Computed values

r2SCAN gives Li₇VN₄ (space group P4₂/nmc) a largest principal value of the r2SCAN BTE lattice thermal conductivity tensor at 300 K of 6.41 W/mK, a MFP below which phonons contribute 50% of κ_lat at 300 K (r²SCAN, BTE) of 12.5 nm, an isotopically pure average lattice thermal conductivity at 300 K (r2SCAN, BTE) of 5.85 W/mK and a four-phonon scattering fraction for heat-carrying modes at 300 K from the Boltzmann transport equation with r2SCAN of 13 %. r2SCAN predicts that BaZrTe₃ (space group Pnma) (temperature: 300) has a largest principal value of the r2SCAN BTE lattice thermal conductivity tensor at 300 K of 1.18 W/mK, a minimum principal component of κph(300 K) from the BTE at the r²SCAN level of 0.87 W/mK, a ratio of maximum to minimum directional lattice thermal conductivity at 300 K from the Boltzmann transport equation with the r2SCAN functional of 1.36, an isotopically pure average lattice thermal conductivity at 300 K (r2SCAN, BTE) of 1.05 W/mK, a r2SCAN average phonon linewidth-to-frequency ratio at 300 K of 4.7 % and a wave-like tunneling fraction of the lattice thermal conductivity at 300 K calculated with r2SCAN of 30 %. r2SCAN gives Sr3Be2P2F4 (space group I4/mmm) (temperature: 300) a largest principal value of the r2SCAN BTE lattice thermal conductivity tensor at 300 K of 9.22 W/mK, a minimum principal component of κph(300 K) from the BTE at the r²SCAN level of 3.34 W/mK, a ratio of maximum to minimum directional lattice thermal conductivity at 300 K from the Boltzmann transport equation with the r2SCAN functional of 2.76, an isotopically pure average lattice thermal conductivity at 300 K (r2SCAN, BTE) of 7.28 W/mK, an average phonon linewidth-to-frequency ratio at 300 K from the Boltzmann transport equation with r2SCAN of 1.5 % and a MFP below which phonons contribute 50% of κ_lat at 300 K (r²SCAN, BTE) of 13.3 nm. r2SCAN gives Cs₂PoO₃ (space group P2₁/c) (temperature: 300) a largest principal value of the r2SCAN BTE lattice thermal conductivity tensor at 300 K of 0.77 W/mK, an isotopically pure average lattice thermal conductivity at 300 K (r2SCAN, BTE) of 0.67 W/mK, a four-phonon scattering fraction for heat-carrying modes at 300 K from the Boltzmann transport equation with r2SCAN of 16 %, a MFP below which phonons contribute 50% of κ_lat at 300 K (r²SCAN, BTE) of 8.2 nm, a κ_lat along the a axis at 300 K from the phonon Boltzmann equation in r2SCAN of 0.57 W/mK and a b-axis lattice thermal conductivity at 300 K from the Boltzmann transport equation with r2SCAN of 0.72 W/mK. r2SCAN gives Sm2CF2 (space group P-3m1) (temperature: 300) a largest principal value of the r2SCAN BTE lattice thermal conductivity tensor at 300 K of 6.35 W/mK, an isotopically pure average lattice thermal conductivity at 300 K (r2SCAN, BTE) of 5.98 W/mK, a four-phonon scattering fraction for heat-carrying modes at 300 K from the Boltzmann transport equation with r2SCAN of 6 % and a MFP below which phonons contribute 50% of κ_lat at 300 K (r²SCAN, BTE) of 22.3 nm. r2SCAN gives BaB₂S₄ (space group P4/nbm) (temperature: 300) a largest principal value of the r2SCAN BTE lattice thermal conductivity tensor at 300 K of 18.54 W/mK, a r2SCAN phonon thermal conductivity κph in the direction of poorest heat conduction at 300 K of 3.08 W/mK, a κL,max/κL,min (r2SCAN, 300 K) of 6.0, an isotopically pure average lattice thermal conductivity at 300 K (r2SCAN, BTE) of 8.68 W/mK, a r2SCAN average phonon linewidth-to-frequency ratio at 300 K of 1.6 % and an off-diagonal share of the lattice thermal conductivity at 300 K from r2SCAN Boltzmann transport of 2 %. r2SCAN predicts that TiRuTe (space group F-43m) (temperature: 300) has a largest principal value of the r2SCAN BTE lattice thermal conductivity tensor at 300 K of 19.47 W/mK, a minimum principal component of κph(300 K) from the BTE at the r²SCAN level of 19.47 W/mK, a ratio of maximum to minimum directional lattice thermal conductivity at 300 K from the Boltzmann transport equation with the r2SCAN functional of 1.00, an isotopically pure average lattice thermal conductivity at 300 K (r2SCAN, BTE) of 20.80 W/mK, an average phonon linewidth-to-frequency ratio at 300 K from the Boltzmann transport equation with r2SCAN of 0.4 % and an off-diagonal share of the lattice thermal conductivity at 300 K from r2SCAN Boltzmann transport of 0.0 %. r2SCAN gives Y₂Pt₂O₇ (space group Fd-3m) a largest principal value of the r2SCAN BTE lattice thermal conductivity tensor at 300 K of 21.01 W/mK, a MFP below which phonons contribute 50% of κ_lat at 300 K (r²SCAN, BTE) of 195.5 nm, an isotopically pure average lattice thermal conductivity at 300 K (r2SCAN, BTE) of 21.05 W/mK and a four-phonon scattering fraction for heat-carrying modes at 300 K from the Boltzmann transport equation with r2SCAN of 3 %. r2SCAN gives beta-VO(PO4) (space group Pnma) (temperature: 300) a largest principal value of the r2SCAN BTE lattice thermal conductivity tensor at 300 K of 8.07 W/mK, an isotopically pure average lattice thermal conductivity at 300 K (r2SCAN, BTE) of 5.01 W/mK, a four-phonon scattering fraction for heat-carrying modes at 300 K from the Boltzmann transport equation with r2SCAN of 11 % and a MFP below which phonons contribute 50% of κ_lat at 300 K (r²SCAN, BTE) of 16.7 nm. r2SCAN gives Pd₂O₃F₂ (space group C2/m) (temperature: 300) a largest principal value of the r2SCAN BTE lattice thermal conductivity tensor at 300 K of 66.31 W/mK, a r2SCAN phonon thermal conductivity κph in the direction of poorest heat conduction at 300 K of 7.29 W/mK, a κL,max/κL,min (r2SCAN, 300 K) of 9.1, an isotopically pure average lattice thermal conductivity at 300 K (r2SCAN, BTE) of 30.29 W/mK, a r2SCAN average phonon linewidth-to-frequency ratio at 300 K of 0.5 % and a four-phonon scattering fraction for heat-carrying modes at 300 K from the Boltzmann transport equation with r2SCAN of 9 %. r2SCAN gives SrAl₂Se₄ (space group I422) (temperature: 300) a largest principal value of the r2SCAN BTE lattice thermal conductivity tensor at 300 K of 4.19 W/mK, an isotopically pure average lattice thermal conductivity at 300 K (r2SCAN, BTE) of 2.20 W/mK, a four-phonon scattering fraction for heat-carrying modes at 300 K from the Boltzmann transport equation with r2SCAN of 11 % and a MFP below which phonons contribute 50% of κ_lat at 300 K (r²SCAN, BTE) of 11.6 nm. r2SCAN gives OsAsP (space group P2/m) a largest principal value of the r2SCAN BTE lattice thermal conductivity tensor at 300 K of 32.37 W/mK, a MFP below which phonons contribute 50% of κ_lat at 300 K (r²SCAN, BTE) of 112.4 nm, an isotopically pure average lattice thermal conductivity at 300 K (r2SCAN, BTE) of 28.69 W/mK and a four-phonon scattering fraction for heat-carrying modes at 300 K from the Boltzmann transport equation with r2SCAN of 2 %.